First-principles data

ThTl2Au2Te4 in C2/m, monoclinic, Pb-for-Tl substitution, 1 of 8 replaced; PBEsol; substitution energy E_sub 0.61 eV
InGa2As3 in P1, Pb substituting for In, 1 in 6; PET-OMat-S (machine-learned potential); substitution energy E_sub 1.03 eV
1T-tantalum disulfide in P-3m1, trigonal, Cu-for-Ta substitution, 1 of 9 replaced; r2SCAN+rVV10; substitution energy E_sub 2.82 eV
NbFeNi2 in I4/mmm, tetragonal, vanadium-for-Nb substitution, 1 of 9 replaced; PET-OMat-S (machine-learned potential); substitution energy E_sub 0.01 eV
Ba2TaRuO6 in P4/mmm, P substituting for O (next to 2 Ta), 1 in 24; r²SCAN; substitution energy E_sub 8.20 eV
CoAuCuSn3 in P-3m1, trigonal, Pd-for-Cu substitution, 1 of 6 replaced; PBEsol; substitution energy E_sub -0.90 eV
Al5BN3As3 in P3m1, O substituting for N (site 1 of 3), 1 in 12; PBEsol; substitution energy E_sub -1.03 eV
zincblende magnesium telluride, Cl-for-Te substitution, 1 of 16 replaced; r2SCAN+D4; substitution energy E_sub 0.94 eV
Zr5Sn3C in P63/mcm, Sb substituting for Sn, 1 in 12; r2SCAN+rVV10+SOC (remark: doubtful: it includes the strain energy of another functional's geometry); substitution energy E_sub -0.46 eV
Rb2NaAs in P6_3/mmc, hexagonal, Ge-for-As substitution, 1 of 8 replaced; r²SCAN; substitution energy E_sub 2.16 eV
CsRbAs3 in Fmmm, orthorhombic, Sr-for-Cs substitution, 1 of 6 replaced; optB88-vdW (remark: doubtful: it includes the strain energy of another functional's geometry); substitution energy E_sub 0.30 eV
Ga4NP2As in Cm, monoclinic, Si-for-P substitution (site 2 of 4), 1 of 12 replaced; PET-OMAD-S+D3(BJ) (machine-learned potential); substitution energy E_sub 1.56 eV
ScAuOSe in P2_1, monoclinic, Cd-for-Au substitution (6-fold site), 1 of 8 replaced; PET-MAD-S 1.6 (machine-learned potential); substitution energy E_sub -0.67 eV
ordered ZnS0.625Se0.375 in Pmm2, orthorhombic, Al-for-Zn substitution (site 4 of 5), 1 of 16 replaced; r2SCAN+SOC (remark: doubtful: it includes the strain energy of another functional's geometry); substitution energy E_sub 1.33 eV
AuGaS2 in R-3m, rhombohedral, As-for-S substitution, 1 of 14 replaced; PBEsol; substitution energy E_sub 1.92 eV
RhHg2 in P4/mmm, tetragonal, Zn-for-Hg substitution, 1 of 16 replaced; PBEsol; substitution energy E_sub -0.15 eV